formula, symmetry, case, theory, result
Ru5Si3, Pbam, -0.8% equibiaxial strain in (001), PET-OMat-S (machine-learned potential), "energy relative to the unstrained cell 1.826 meV/atom; mean in-plane stress, positive in tension -2.832 GPa"
ordered Mg0.2Cd0.8O, Cm, uniaxial strain ε = +1% along [010], PBEsol, "energy relative to the unstrained cell 0.261 meV/atom; uniaxial stress, positive in tension 0.548 GPa"
zinc-blende mercuric selenide, -, "+2.4% (001) biaxial strain, out-of-plane dimension fixed", PBEsol, "energy relative to the unstrained cell 10.38 meV/atom; mean in-plane stress, positive in tension 2.300 GPa"
CoCuSi4, R-3m, +4.5% equibiaxial strain in (0001), PET-MAD-S 1.6 (machine-learned potential), "energy relative to the unstrained cell 38.74 meV/atom; mean in-plane stress, positive in tension 10.61 GPa"